Simulation summary

According to vdW-DF-cx, Ni3Pd2Co in Amm2 (-2.4% (001) biaxial strain) has a N(E) within ~0.2 eV of EF of 1.354 states/eV per atom, a degree of spin polarisation around EF of -75.39 % and a maximum site-projected spin moment of 1.826 μB.
According to PBE, gamma-AlTi has a N(E) within ~0.2 eV of EF of 0.898 states/eV per atom and a Fermi-surface average of vF of 3.713 10⁵ m/s.